With r2SCAN, we obtain for amorphous Ni54Ta40P6 (remark: a learned potential made the glass; some cells are partly ordered; not converged) a Seebeck coefficient S at room temperature of 0.5 uV/K.
With r2SCAN, we obtain for amorphous Ni60B40 (remark: a learned potential made the glass; not converged) a Seebeck coefficient S at room temperature of -0.5 uV/K.
Calculations on amorphous Zr66Pd21N13 with r2SCAN (remark: a learned potential made the glass; not converged) yield a Seebeck coefficient S at room temperature of 2.6 uV/K.
Calculations on amorphous W76La24 with r2SCAN (remark: a learned potential made the glass; the alloy has partly unmixed; not converged) yield a Seebeck coefficient S at room temperature of 1.3 uV/K.